First-principles data

formula  space group  case  theory  calculated band gap [eV]  lab value
Pt2Pd  I4/mmm  (110) surface, 7.8 Å film  DFT-PBEsol  0.0  -
magnesium orthogermanate  Cmc2₁  -  N12-SX  5.7  Mg2GeO4 (spinel, Fd-3m): optical gap 5.1 eV (film, spectroscopic ellipsometry)